Simulation summary

| Crystal | Theory | Remark | Thermochemical threshold energy at 0 K [eV] |
|---|---|---|---|
| gas-phase dissociative electron attachment e⁻ + Ir(C5Me5)(CO) → Ir(C5Me5)⁻ + CO | ωB97M-V//ωB97X-D3(BJ) | not checked against measurements; far from the other functionals; a ground state's spin is unsure | 1.89 |
| the gas-phase dissociative ionization e⁻ + SiCl2(NH2)2 → SiCl2(NH2) + NH2⁺ + 2 e⁻ | ωB97M-V//ωB97X-D3(BJ) | not checked against measurements | 15.93 |
| gas-phase electron-impact dissociative ionization e + Y(NH2)2 → Y(NH2)⁺ + NH2 + 2e | PBE0-D3(BJ)//ωB97X-D3(BJ) | not checked against measurements | 9.64 |
| gas-phase ion-pair formation e⁻ + HfF4(PMe3) → HfF4⁻ + PMe3⁺ + e⁻ | PBE0-D3(BJ)//ωB97X-D3(BJ) | not checked against measurements | 8.11 |
| dissociative electron capture by Co(OAc) in the gas phase to form Co⁻ and OAc | r2SCAN-D4//ωB97X-D3(BJ) | not checked against measurements | 2.62 |
| the gas-phase dissociative ionization e⁻ + AlMe3(NHMe2) → AlMe2(NHMe2) + CH3⁺ + 2 e⁻ | PBE0-D3(BJ)//ωB97X-D3(BJ) | not checked against measurements | 13.51 |
| electron-impact ion-pair formation from gas-phase FeH(CO) producing FeH⁻ and CO⁺ | B2GP-PLYP-D3(BJ)//ωB97X-D3(BJ) | not checked against measurements; spin-contaminated | 15.11 |
| dissociative electron capture by gaseous CrF5 to give CrF4⁻ and atomic fluorine | r2SCAN-D4//ωB97X-D3(BJ) | not checked against measurements | -0.74 |
| gas-phase dissociative electron attachment e⁻ + ZrCp(OH) → Zr(OH) + Cp⁻ | B2GP-PLYP-D3(BJ)//ωB97X-D3(BJ) | not checked against measurements; spin-contaminated | 2.91 |
| gas-phase dissociative ionization e⁻ + AsH2Ph → AsH2⁺ + Ph + 2 e⁻ | r2SCAN-D4//ωB97X-D3(BJ) | not checked against measurements | 12.54 |
| the gas-phase dissociative ionization e⁻ + BH2(NEt2) → BH(NEt2) + H⁺ + 2 e⁻ | B2GP-PLYP-D3(BJ)//ωB97X-D3(BJ) | not checked against measurements | 18.03 |
| the gas-phase dissociative electron attachment e⁻ + ZrPhCl3 → ZrPhCl2 + Cl⁻ | ωB97M-V//ωB97X-D3(BJ) | not checked against measurements | 1.48 |